DFT results

With DFT (r2SCAN), we obtain for a (0001) slab of alpha-ditantalum carbide (P-3m1, #164) a surface energy γ of 3.13 J/m^2.